Calculated properties

HSE06 gives the (110) surface of Rb2CdZn2O4 (space group C2/m) (9.8 Å film) an electron affinity of 1.8 eV. r2SCAN predicts that a substitutional Ni impurity at the Ir site in tetragonal VMnIr₂ (space group P4/mmm, No. 123) (1 out of 16) (remark: doubtful) has a substitution energy of 0.6 eV. mBEEF gives a substitutional Zn impurity at the Pd site (site 4 of 4) in trigonal RhPt₄Pd₇ (space group P3̄m1, No. 164) (3.57% Zn doping) a density of states within about 0.4 eV of the Fermi level of 1.485 states/eV per atom. HSE06 predicts that tetragonal MgAg₂GeO₄ (space group I4̄, No. 82) has a calculated band gap of 1.9 eV. HSE06 predicts that a substitutional Ga impurity at the Zn site in tetragonal TaIrRhZn (space group I4̄m2, No. 119) (12.5% Ga doping) has a density of states within about 0.4 eV of the Fermi level of 0.234 states/eV per atom. r2SCAN gives cubic Sr₃MgO (space group Pm3̄m, No. 221) a lattice constant a of 5.313 Å. HSE06 predicts that a substitutional As impurity at the P site (site 1 of 8) in monoclinic ordered In₀.₆₂₅Al₀.₃₇₅P (space group Cm, No. 8) (1 out of 16) has a calculated widest gap near the Fermi level of 2.017 eV and a calculated gap between filled and empty levels of 2.017 eV. PET-MAD-S 1.6 (machine-learned potential) predicts that monoclinic Y₁₂SiGeTe₆Se₄ (space group C2/m, No. 12) has a bulk modulus of 61 GPa.